* Ca-Pd-Pt compound Ca5PdPt2 (space group I4/mcm, tetragonal): r²SCAN reflectance (450 nm) 45 %, reflectance (550 nm) 49 %, reflectance (633 nm) 57 %, reflectance (650 nm) 57 %